Simulation summary

O vacancy binding two H atoms in amorphous In-Ga-Zn-O (In:Ga:Zn = 1:3:6), averaged over sites by r2SCAN + transition-state theory (remark: a learned potential made the glass; not checked against measurements) -> log10(rate/s⁻¹) at T = 100 °C, metal-bound H hopping to another metal by the lowest-barrier path, charge 0 3.3, log10(rate/s⁻¹) at T = 250 °C, metal-bound H hopping to another metal by the lowest-barrier path, charge 0 6.1, log10(rate/s⁻¹) at T = 400 °C, metal-bound H hopping to another metal by the lowest-barrier path, charge 0 7.7
O-covered Mo(110) (3.6 O atoms per nm² on the terrace), etch step *MoO2 + *O → MoO3(g) (the Mo is an adatom, and takes O from the terrace), surface unit cell of 1.12 nm² by r2SCAN+rVV10 -> change in zero-point energy from initial state to transition state -0.03 eV, zero-point correction to the reaction energy to the separated products -0.01 eV
non-crystalline SiO2 with 4.1 surface OH groups per square nanometer, reaction [C2H3O2]* + WCl5 → Cl* + [C2H3O2]WCl4 at a full inhibitor layer of acetic acid (bound by AcOH + OH* → C2H3O2* + H2O; 3.4 per nm²), less one molecule per cell,, 1.45 nm² surface unit cell by HSE06-D3(BJ)//r2SCAN+rVV10 (remark: not checked against measurements; an unconfirmed saddle; one patch of a glass that a learned potential made; the slab has a lower form) -> apparent barrier (transition state vs. separated reactants) 0.57 eV, activation barrier from the adsorbed state 1.84 eV
Ru at the Mo(110)/TiN(111) coincidence interface with Ti-terminated TiN, one solute per 0.98 nm² of interface, lattice-matched at 14:13 surface cells with a 0.8° twist, mismatch strain of 0.2% and -2.7% taken up by TiN by DFT (r2SCAN) (remark: this method missed its lab check; an idealized interface, with no sites tried inside the TiN) -> free-surface minus interface segregation energy per solute atom (Rice-Wang, negative = embrittling), with the solute on the Mo fracture surface 0.01 eV, work of separation with solute minus that without, per area (solute on the Mo side of the fracture) 0.00 J/m^2
gas-phase dissociative attachment (e + CHF=CF → F + C2HF⁻), parent molecule: 1,2-difluorovinyl radical by PBE0-D3(BJ)//ωB97X-D3(BJ) (remark: not checked against measurements) -> 0 K thermochemical threshold energy 2.74 eV
β-Si3N4(0001) surface with 6.0 NH2 groups and 6.0 NH groups per nm², etch step (*N)2GeF2 + HCl(g) → (*N)GeClF2 + *NH (HCl breaking the Ge-N back bond; once the site has reacted with 1 HF; Ge in place of the reacting Si atom; the site also has a dative bond to *NH2), 1.50 nm² supercell by r2SCAN+rVV10 (remark: not checked against measurements; other bonds change too) -> product energy relative to the separated reactants at the best site found -0.90 eV
Hf0.5Zr0.5O2:Ti (12.5 cat%) in the monoclinic P21/c phase, zero stress, one Hf14Zr14Ti4O64 special quasirandom structure (SQS) by DFT (r2SCAN) -> direction-averaged clamped-strain static permittivity 21.3, lowest principal low-frequency permittivity at constant strain, electronic plus ionic 16.6, middle principal static relative permittivity at fixed strain 22.6, highest principal static k value at fixed strain 24.8
InGaZnO4 (IGZO) in P2/m, V_O-Sn_Ga, ordered-cation cell, O site, neighbours 1 Ga + 3 In, d_avg = 2.15 Å, M = 0 μB (q = +3), M = 1 μB (q = +2), metastable at q = +2 by hybrid DFT (HSE06) (remark: one charge is never the lowest (negative U); the pair isn't bound at some charges) -> triple donor level (3+/2+) above Ev 1.64 eV, triple donor level (3+/2+) below Ec 1.38 eV
reaction 5 RhF6(g) + 13 SiH3CH3(g) → Rh5Si3(s) + 10 SiF3CH3(g) + 39/2 H2(g) + 3 CH3(g) by optB88-vdW//rev-vdW-DF2 (remark: this method missed its lab check, putting depositions too far uphill) -> electronic energy of reaction -76.69 eV, ΔG_rxn (200 °C, each gas at 1 bar) -85.23 eV, ΔG_rxn (300 °C, each gas at 1 bar) -86.84 eV, ΔG_rxn (400 °C, each gas at 1 bar) -88.47 eV
gas-phase reaction Al(CH3CH(CH3)O)(CH3)2 + Si(OH)(CH3)(OSiH3)2 → Al(OSi(CH3)(OSiH3)2)(CH3CH(CH3)O)(CH3) + CH4, second reactant: a molecular model of a silanol beside a methyl; surface modeled: a low-k organosilicate by ωB97M-V//ωB97X-D3(BJ) -> Eckart tunnelling factor κ at 100 °C for the highest TS 1, Eckart tunnelling factor κ at 200 °C for the highest TS 1, Eckart tunnelling factor κ at 300 °C for the highest TS 1, Eckart tunnelling factor κ at 400 °C for the highest TS 1
F at the Σ7 (21-30)[0001] symmetric tilt grain boundary in hcp Ru, substitutional at Ru site, 1.64 solute atoms/nm² by DFT (r2SCAN) -> minimum F-Ru distance 2.05 Å, net atomic charge of the F solute from Bader analysis -0.72 e, segregation-induced normal expansion of the grain boundary, relative to the undecorated boundary -0.14 Å
Sr3Rh8B6 in Fmmm, r2SCAN structure, axes a < b < c by DFT (r2SCAN) -> areal ballistic conductance for transport normal to the (111) plane 0.340 ×10¹⁵ S/m²
amorphous In-Ga-O with In:Ga = 1:5, O atom (bonded to 1 In and 3 Ga; 2.67 Å from the defect) at an O vacancy holding one H (charge -1; as H on metal; the missing O was bonded to 3 Ga; nearest metals Ga at 1.6 Å, In at 1.8 Å, Ga at 2.1 Å, Ga at 3.1 Å and Ga at 3.4 Å) by LAK on r2SCAN geometries (remark: such values missed their lab check; a learned potential made the glass; metals trap two of the electrons, and in HSE06 such forms are almost never as stable as charge +1) -> C_Q(¹⁷O) 2.12 MHz
gas-phase dissociation n-C5H12 → CH3CH2CH2CH2CH2 + H, parent molecule: pentane by PBE0-D3(BJ)//ωB97X-D3(BJ) (remark: not checked against measurements) -> ΔE_diss(0 K) 4.15 eV
monoclinic zirconia, point defect Re_Zr, total magnetization (μB): 2 for q = +1, 3 for q = 0 by HISS (remark: a lower electronic state was found; such values missed their lab check) -> emission bandwidth at 0 K for electron capture by a center of charge +1 0.60 eV
the gas-phase reaction InMe3(NH3) → InMe3 + NH3 by PBE0-D3(BJ) -> interatomic distance from indium to the nitrogen atom of the leaving ligand in the reactant 2.433 Å, summed Wiberg-Mayer bond order to the departing ligand 0.32, relaxed force constant of the dissociating bond 53 N/m, total Bader charge of the departing ligand in the reactant complex 0.09 e, De (frozen fragment geometries) 73 kJ/mol